Simulation summary

- silicon (Si), vanadium interstitial, charge state +2, 3 unpaired electrons, free-carrier scattering neglected, defect concentration 1 × 10²⁰ cm⁻³: HSE06 (partly with r2SCAN force constants) + T-matrix and Boltzmann transport (remark: the same calculation in r2SCAN missed its lab check on dopants that give free carriers; leaves out scattering by the defect's spin or reorientation) lattice thermal conductivity at 300 K (free paths limited by boundaries to 20 nm) 13.6 W/(m K), lattice thermal conductivity at 300 K (free paths limited by boundaries to 100 nm) 27.6 W/(m K), lattice thermal conductivity at 300 K (free paths limited by boundaries to 1000 nm) 49.0 W/(m K)
- ferroelectric lithium niobate, B incorporated on the Li sublattice: DFT-HSE06 distance from the B atom to its nearest neighbour, O (charge +2) 1.41 Å, displacement of the B atom from the lattice site (charge +2) 0.70 Å, distance from the B atom to its nearest neighbour, O (charge +1) 1.39 Å, displacement of the B atom from the lattice site (charge +1) 0.67 Å
- F-transfer step from adsorbed CF$_{2}$C(O)O to the Ir(111) surface, CF$_{2}$C(O)O* → CFC(O)O* + F*: harmonic transition-state theory on rev-vdW-DF2 (remark: this method missed its lab check on barriers) log10 of the forward rate constant in s⁻¹ (200 °C) 8.4, log10 of the forward rate constant in s⁻¹ (300 °C) 9.3, log10 of the forward rate constant in s⁻¹ (400 °C) 9.9, log10 of the backward rate constant in s⁻¹ (300 °C, per site at unit coverages) 7.9
- (31-40)-oriented 180° domain wall in GaN with the wurtzite structure, IDB* inversion domain boundary, kinks every 3½ unit cells, wall step by motion of these kinks, biaxial strain of -3% normal to the c axis: DFT-PBEsol (remark: not checked against measurements) wall energy 422.4 mJ/m², barrier for the whole wall to move one step 191.3 mJ/m², change in polarization across the wall 293.4 μC/cm²
- adsorbed SiH$_{2}$OH on Si-terminated tetragonal WSi$_{2}$(112): RPBE//rev-vdW-DF2 (remark: the same calculation in rev-vdW-DF2 missed its lab check; some starts fell apart, so it may be short-lived) formation energy (against H2O(g), SiH4(g) and H2(g)) -0.92 eV
- vanadium aluminum carbide MAX phase [P6$_{3}$/mmc, No. 194]: RPBE (remark: not checked against measurements) ballistic conductance per area (across the (0001) plane) 0.343 ×10¹⁵ S/m², ballistic conductance per area (across the (10-10) plane) 0.703 ×10¹⁵ S/m², ballistic conductance per area (across the (11-20) plane) 0.698 ×10¹⁵ S/m², ballistic conductance per area (across the (10-11) plane) 0.695 ×10¹⁵ S/m², ballistic conductance per area (mean over all planes) 0.605 ×10¹⁵ S/m²
- aqueous species Co(C$_{2}$O$_{4}$)(H$_{2}$O)$_{4}$⁺, octahedral, singlet, ligand bound by 2 carboxyl O; ligand, in any protonation state: oxalate: B3LYP-D4/C-PCM with no outer waters bond length from Co to the ligand's carboxyl O 1.867 Å, shortest bond length from Co to water 1.927 Å, longest bond length from Co to water 1.947 Å
- disilicon dinitride oxide (Si$_{2}$N$_{2}$O) [Cmc2$_{1}$, No. 36], vacant N site next to Al incorporated on the Si sublattice, charge -1, spin 1/2, about C1 symmetry, nucleus: Si with 1 O at 1.65 Å and 2 N at 1.74 to 1.77 Å, 2.99 Å from the atom with the most spin: DD-PBE0 on HSE06 geometries (remark: the isotropic part lacks core polarization) isotropic ²⁹Si hyperfine coupling a -646 MHz, axial ²⁹Si hyperfine coupling b (A∥ = a + 2b) -32.8 MHz
- amorphous In-Zn oxide (In:Zn = 5:1), O atom (bonded to 3 In and 1 Zn; 3.19 Å from the defect) at interstitial H (charge -1; as a hydroxyl; nearest metals Zn at 2.1 Å, In at 2.5 Å, In at 2.5 Å, In at 2.6 Å and In at 3.2 Å): DFT-r2SCAN (remark: such values missed their lab check; a learned potential made the glass; it may ionize in a larger cell; metals trap two of the electrons, and in HSE06 such forms are almost never as stable as charge +1) quadrupole coupling C_Q of ¹⁷O -1.85 MHz, field-gradient asymmetry η 0.52
- the gas-phase dissociative ionization e⁻ + SnCl2(NH2)2 → SnCl2(NH2) + NH2⁺ + 2 e⁻: B2GP-PLYP-D3(BJ)//ωB97X-D3(BJ) (remark: not checked against measurements) thermochemical threshold energy at 0 K 14.07 eV
- In + Pb system (two neutral atoms in free space), energies in the center-of-mass system, classical scattering by the repulsive branch of the lowest state identified: scalar-relativistic PBE0 (remark: not checked against measurements) momentum-transfer cross section (at 100 eV) 5.88 Å², momentum-transfer cross section (at 300 eV) 3.91 Å², momentum-transfer cross section (at 1000 eV) 2.26 Å², momentum-transfer cross section (at 3000 eV) 1.27 Å²
- gas-phase reaction Sc(C5Me5)3 → Sc(C5Me5)2 + C5Me5: a collision-limit estimate on ωB97M(2)//PBE0-D3(BJ) (remark: not checked against measurements) log10 of an upper bound on the high-pressure rate constant in s⁻¹ (200 °C) 6.2, log10 of an upper bound on the high-pressure rate constant in s⁻¹ (300 °C) 9.2, log10 of an upper bound on the high-pressure rate constant in s⁻¹ (400 °C) 11.3